First-principles data

Q: What does CAM-B3LYP give for Ba3InS4Cl (space group #140) (on the r2SCAN+rVV10 structure)?
A: The theoretical min. direct gap is 6.92 eV.